Simulation summary

Y-doped polar orthorhombic HfO2 (Pca2₁) with Y on 6.25% of cation sites and charge-compensating vacancies on 1.56% of O sites, film constrained in plane to the (001) net of the polar phase, biaxially strained by -1%, own lowest-energy orientation, alloy modeled by one Hf30Y2O63 SQS
functional: DFT-PBEsol
remark: not checked against measurements
film energy relative to the polar orthorhombic phase (Pca2_1) film: 0.0 meV per formula unit

HfO2:Sc (6.25 cat%) in the monoclinic P21/c phase with compensating V_O on 1.56% of sites, film constrained in plane to the (001) net of the polar phase, biaxially strained by 0%, own lowest-energy orientation, alloy modeled by one Hf30Sc2O63 SQS
functional: r2SCAN+rVV10
remark: not checked against measurements
film energy relative to the polar orthorhombic phase (Pca2_1) film: -38.9 meV per formula unit

monoclinic (P21/c) HfO2 with Y on 6.25% of the cation sites and Nb on 6.25% of the cation sites, clamped to the polar phase's (001) plane at -2% biaxial strain, in its own lowest orientation, one quasi-random Hf28Y2Nb2O64 cell
functional: HSE06 on r2SCAN+rVV10 geometries
remark: not checked against measurements
film energy relative to the polar orthorhombic phase (Pca2_1) film: -48.6 meV per formula unit

vacancy-compensated N-doped Hf0.5Zr0.5O2 in the antipolar Pbca phase (anion sites 3.12% N, O sites 1.56% vacant), film constrained in plane to the (001) net of the polar phase, biaxially strained by 0%, own lowest-energy orientation, alloy modeled by one Hf16Zr16O61N2 SQS
functional: DFT-PBEsol
remark: not checked against measurements
film energy relative to the polar orthorhombic phase (Pca2_1) film: -9.6 meV per formula unit

monoclinic (P21/c) ZrO2, clamped to the polar phase's (011) plane at +2% biaxial strain, in its own lowest orientation
functional: DFT (LDA)
remark: not checked against measurements
film energy relative to the polar orthorhombic phase (Pca2_1) film: 13.6 meV per formula unit

barium-doped tetragonal Hf0.5Zr0.5O2 (space group P42/nmc) with Ba on 3.12% of its cation sites and compensating vacancies on 1.56% of its O sites, film constrained in plane to the (001) net of the polar phase, biaxially strained by -2%, own lowest-energy orientation, alloy modeled by one Zr16Hf15BaO63 SQS
functional: DFT (LDA)
remark: the same calculation in r2SCAN+rVV10 missed its lab check; the tetragonal cell is distorted, and is tetragonal only on average
film energy relative to the polar orthorhombic phase (Pca2_1) film: 25.0 meV per formula unit

orthorhombic antipolar Hf0.5Zr0.5O2 (space group No. 61, Pbca) containing calcium on 6.25% of its cation sites and charge-balancing oxygen vacancies on 3.12% of its O sites, film constrained in plane to the (001) net of the polar phase, biaxially strained by 0%, own lowest-energy orientation, alloy modeled by one Hf15Zr15Ca2O62 SQS
functional: r2SCAN+rVV10
remark: not checked against measurements
film energy relative to the polar orthorhombic phase (Pca2_1) film: -16.4 meV per formula unit

Gd-doped polar orthorhombic Hf0.5Zr0.5O2 (Pca2₁) with Gd on 12.5% of cation sites and charge-compensating vacancies on 3.12% of O sites, film constrained in plane to the (111) net of the polar phase, biaxially strained by 0%, own lowest-energy orientation, alloy modeled by one Hf14Zr14Gd4O62 SQS
functional: DFT-r2SCAN
remark: not checked against measurements
film energy relative to the polar orthorhombic phase (Pca2_1) film: 0.0 meV per formula unit

antipolar orthorhombic (Pbca) HfO2 with Sr on 6.25% of the cation sites and compensating vacancies on 3.12% of the O sites, clamped to the polar phase's (111) plane at +2% biaxial strain, in its own lowest orientation, one quasi-random Hf30Sr2O62 cell
functional: DFT-PBEsol
remark: not checked against measurements; the polar phase is strongly distorted
film energy relative to the polar orthorhombic phase (Pca2_1) film: -8.6 meV per formula unit

Nd-doped polar orthorhombic HfO2 (Pca2₁) with Nd on 6.25% of cation sites and charge-compensating vacancies on 1.56% of O sites, film constrained in plane to the (111) net of the polar phase, biaxially strained by +2%, own lowest-energy orientation, alloy modeled by one Hf30Nd2O63 SQS
functional: DFT-r2SCAN
remark: not checked against measurements
film energy relative to the polar orthorhombic phase (Pca2_1) film: 0.0 meV per formula unit

monoclinic (P21/c) Hf0.5Zr0.5O2 with Lu on 6.25% of the cation sites and compensating vacancies on 1.56% of the O sites, clamped to the polar phase's (001) plane at 0% biaxial strain, in its own lowest orientation, one quasi-random Hf15Zr15Lu2O63 cell
functional: r2SCAN+rVV10
remark: not checked against measurements
film energy relative to the polar orthorhombic phase (Pca2_1) film: -26.0 meV per formula unit

P21/c monoclinic phase of Hf0.5Zr0.5O2 with Sn dopants occupying 6.25% of cation sites, film constrained in plane to the (001) net of the polar phase, biaxially strained by +2%, own lowest-energy orientation, alloy modeled by one Hf15Zr15Sn2O64 SQS
functional: r2SCAN+rVV10
remark: not checked against measurements
film energy relative to the polar orthorhombic phase (Pca2_1) film: -64.1 meV per formula unit